When orthorhombic Cu<sub>2</sub>ZnIn<sub>2</sub>S<sub>5</sub> (space group C222) (element: S) is calculated with the Bethe-Salpeter equation for an X-ray absorption spectrum (on r2SCAN's bands) (remark: at one of S's 3 sites), the X-ray absorption cross section at the first maximum of the sulfur K edge from the Bethe–Salpeter equation is 0.26 Mb.
We ran PBEsol on Mg2AlCr3S8 (space group R-3m) (temperature: 300) and found that its relative contribution of four-phonon processes to the scattering of heat-carrying modes at 300 K, from the Boltzmann transport equation with the PBEsol functional is 4.8 % and its thermal-conductivity-weighted median phonon mean free path Λ<sub>50</sub> at 300 K (Boltzmann transport, PBEsol) is 143.8 nm.
We ran AMSET, without screening, in r2SCAN with spin-orbit coupling on rhombohedral As<sub>2</sub>Te<sub>2</sub>Se (space group R-3m) (temperature: 900, carriers: electrons, doping: 19) and found that its AMSET thermopower at n = 10¹⁹ cm⁻³ and T = 900 K is -378 uV/K.
When rhombohedral Li<sub>8</sub>As<sub>2</sub>Te (space group R-3m) is calculated with HSE06, the computed minimum vertical gap between the valence and conduction bands is 2.74 eV and the computed E<sub>g</sub> (with SOC) is 1.90 eV.
When orthorhombic K<sub>2</sub>BaCdP<sub>2</sub> (space group Pmc2<sub>1</sub>) is calculated with r2SCAN+rVV10, the shear modulus is 18 GPa and the E-modulus is 46 GPa.
We ran r2SCAN on CaRh2O4 (space group Pnma) and found that its total (electronic + ionic) dielectric constant is 12.9.
Experiment gives CaSb2O6 (P-31m) a band gap of 3.6 eV (layered structure). When PbSb2O6-type CaSb2O6 (space group P-31m) (gap: G0W0, wavelength: 589, thickness: 500) is calculated with G0W0@r2SCAN, the computed target G0W0 bandgap for the scissors-shifted spectrum is 5.74 eV.
We ran r2SCAN, from the optical spectrum on tetragonal Nb<sub>3</sub>P (space group P4<sub>2</sub>/n) and found that its conduction-electron plasma energy is 2.01 eV.
We ran r2SCAN on Y3VO6 (space group R-3) (remark: with a line 95% as strong at 345 cm⁻¹) and found that its strongest IR peak wavenumber is 429 cm⁻¹.
We ran r2SCAN on orthorhombic Cu<sub>2</sub>InS<sub>3</sub> (132) (space group Fdd2) and found that its γ<sub>surf</sub> is 0.56 J m⁻².
In experiments on SrAl4O7 (C2/c), the optical gap is 5.11 eV (powder, doped with 15% Dy3+, combustion synthesis, UV absorption). We ran DD-RSH-CAM with spin-orbit coupling on monoclinic SrAl<sub>4</sub>O<sub>7</sub> (strontium dialuminate) (space group C2/c) and found that its computed E<sub>gap</sub> is 8.05 eV.
We ran r2SCAN+U on monoclinic Sr<sub>3</sub>CuMnO<sub>6</sub> (space group C2/c) and found that its shear modulus is 64 GPa and its E-modulus is 162 GPa.